First-principles data

## Ta4AlGe (I422)
GGA-PBEsol results
density of states within about 0.2 eV of the Fermi level: 0.605 states/eV per atom
shear modulus (Hill average): 112.5 GPa
Young's modulus (Hill average): 285.0 GPa
elastic constant C11: 314.7 GPa
elastic constant C12: 170.1 GPa
elastic constant C13: 129.7 GPa

## Nb3TiC4 (Cmmm)
r²SCAN results
phonon-limited resistivity at 300 K: 23.0 μΩ cm

## Dy2CuAu (Fm-3m)
MS1 results
volume: 21.9 Å³/atom

## BAl2N3 (Cc), +2% biaxial strain in the (100) plane
r²SCAN results
longest distance from N to its first shell of neighbours: 1.917 Å
strain normal to the (100) plane: -0.657 %

## ZnAlSbTe (R3m)
PET-OMat-S (machine-learned potential) results
lowest optical phonon at the zone centre (negative if imaginary): 47.07 cm⁻¹
mean lattice thermal conductivity at 300 K: 12.47 W/(m K)
lattice thermal conductivity across the c axis at 300 K: 12.09 W/(m K)
lattice thermal conductivity along the c axis at 300 K: 13.22 W/(m K)
mean lattice thermal conductivity at 300 K with a single isotope of each element: 12.86 W/(m K)

## In3Al3Sb2As4 (P3m1), at 3 GPa
HSE results
lowest optical phonon at the zone centre (negative if imaginary): 30.23 cm⁻¹

## LiRuCl6 (R-3)
SevenNet-l3i5 (machine-learned potential) results
remark: not the ground state
volume: 22.9 Å³/atom

## Al6P2AsSb3 (P3m1)
mTASK results
calculated band gap: 1.40 eV